HSE06 predicts that wurtzite manganese(II) oxide has a computed band gap of 1.97 eV. In the lab, MnO (manganosite, Fm-3m) shows a band gap of 3.6 eV.

Boltzmann equation in PET-MAD, on a structure that the potential relaxed and DFT didn't predicts that RuSbTe in P21/c (temperature: 300) has an orientationally averaged κph at T = 300 K from the BTE with MLIP force constants of 16.09 W m-1 K-1, a lattice thermal conductivity along the most conductive direction at 300 K from the Boltzmann transport equation with a machine-learned potential of 16.47 W m-1 K-1, a lowest principal lattice thermal conductivity (LTC) at 300 K from a phonon BTE calculation with a machine learning potential (MLP) of 15.49 W m-1 K-1, a max-to-min anisotropy ratio of the phonon thermal conductivity at 300 K from BTE calculations with a machine-learned force field of 1.06, an isotopically pure mean κL at 300 K (MLIP, BTE) of 17.13 W m-1 K-1 and a mean ratio of phonon linewidth to phonon frequency at 300 K from the Boltzmann equation with MLIP force constants of 0.3 %.

PBEsol, harmonic predicts that NaInGeTe4 in I-4 (element: In) has a lowest Γ-point optical phonon frequency (PBEsol, negative if imaginary) of 37 cm-1, a PBEsol wavenumber of the highest mode at q = 0 with no LO-TO correction of 223 cm-1, a lowest cell-doubling zone-boundary phonon frequency from PBEsol (imaginary frequencies given as negative) of 10 cm-1, a GGA-PBEsol frequency of the leading phonon instability (negative, 0 if absent) of 0 cm-1, a maximum phonon frequency (PBEsol) of 230 cm-1 and an average phonon wavenumber in GGA-PBEsol of 110 cm-1.

a fit to the RPA's screening (on r2SCAN's bands) gives Tl₂AsF₅ in Fmm2 a range-separation parameter μ of 1.21 Å⁻¹.

PBEsol predicts that KNb₂O₅ in I4₁/amd has a magnetization M of 0.00 Bohr magnetons per atom.

r2SCAN predicts that TiTa8 in I4/mmm has an enthalpy of formation of 0.03 eV per atom.

r2SCAN+rVV10 predicts that rubidium tribromide in P2₁/c has a magnetization M of 0.00 Bohr magnetons per atom.

r2SCAN predicts that Cs₄BaSb₂ in R3m has a mean atomic volume of 51.0 Å³ per atom.